## threefold F in HfO2, 3 nm on 1.45 nm of SiO2 with a dipole of −0.2 V
DFT-PBEsol results
equivalent oxide thickness teq: 2.13 nm